InB3P2Sb2 (P3m1) by DFT-HSE06 (remark: without LO-TO splitting) → top zone-centre optical mode 705 cm-1